Calculated properties

Task: estimate the PBEsol result for a substitutional Pt impurity at the Cu site (PtCu) in L21 ScCu2In (1 in 16).
Answer: a-axis length 6.334 Å, mean dopant-site bond length (CN = 8) 2.770 Å and volume change per atom 0.802 %

Task: estimate the PBE+D3 result for a 2D sheet of bismuth tellurochloride [P63mc] (3 layers) (remark: doubtful).
Answer: VBM depth below vacuum 4.4 eV

Task: estimate the r2SCAN result for the (110) surface of Ru2PtNi [Pmmm] (6.5 Å film).
Answer: surface energy γ 2.1 J/m^2

Q: What does PBE give for the (1 0 0) facet of stishovite (silica) (10.6 Å film)?
A: The electron affinity χ is 4.0 eV.
As measured, SiO2 (amorphous) has an electron affinity of 0.9 eV (300 K, approximate).

Q: What does PBEsol give for the (11-20) surface of MgZn3O4 [P3m1] (8.1 Å film)?
A: The surface energy γ is 1.1 J/m^2.

Task: estimate the LDA result for BaCaSn2O6 [Fm-3m].
Answer: electron effective mass 0.16 m0

Task: estimate the LAK result for the ordered Ge0.5Si0.5O2 (1 0 0) surface [C2] (4.2 Å film) (remark: doubtful: it includes the strain energy of another functional's geometry).
Answer: surface energy γ 0.6 J/m^2

Task: estimate the PBEsol result for CaSnO2 [P4mm].
Answer: bulk modulus K 34 GPa

Q: What does PBE give for the B2 AlRu (1 1 0) surface [Pm-3m] (8.5 Å film)?
A: The surface energy γ is 2.2 J/m^2.

Q: What does LAK give for a substitutional P impurity at the C site (PC) in niobium carbide [I4/mmm] (under +1.6% of biaxial strain in the (001) plane, 1 in 16) (remark: doubtful: it includes the strain energy of another functional's geometry)?
A: The substitution energy E_sub is 1.4 eV.

Task: estimate the PET-OMat-S (machine-learned potential) result for neutral antisite Al on the Mo sublattice (AlMo) in TaNbMo2Al12 [Pmmm] (32-atom cell, from the pure elements).
Answer: defect formation enthalpy ΔHf 1.7 eV

Q: What does optB88-vdW give for the B2 CoFe (1 1 0) surface [Pm-3m] (16.1 Å film) (remark: doubtful: it includes the strain energy of another functional's geometry)?
A: The surface energy γ is 2.4 J/m^2.

Task: estimate the PBE result for pyrochlore lanthanum dititanate.
Answer: a-axis length 10.48 Å

Task: estimate the HSE06@PBE result for GaAl2P3 [Cc].
Answer: calculated smallest valence-to-conduction band gap at the same k-point 2.693 eV

Q: What does PBEsol give for the CuAu-type LiBi (1 1 0) surface (9.4 Å film) (remark: doubtful)?
A: The N(E) within ~0.2 eV of EF is 0.457 states/eV per atom.

Task: estimate the PBEsol result for a substitutional Ti impurity at the Nb site (TiNb) (next to 3 C and 3 N) in Nb5C2N3 [P-6m2] (20% Ti).
Answer: a-axis length 2.965 Å, cell length c 14.09 Å, mean dopant-site bond length (CN = 6) 2.191 Å and volume change per atom -1.594 %